{"formula": "SrS (strontium sulfide)", "sg": "No. 194", "xc": "DFT-r2SCAN", "lowest optical phonon at the zone centre (negative if imaginary) [cm⁻¹]": 79.56, "mean lattice thermal conductivity at 300 K [W/(m K)]": 7.579, "lattice thermal conductivity across the c axis at 300 K [W/(m K)]": 7.560, "lattice thermal conductivity along the c axis at 300 K [W/(m K)]": 7.618, "mean lattice thermal conductivity at 300 K with a single isotope of each element [W/(m K)]": 7.623}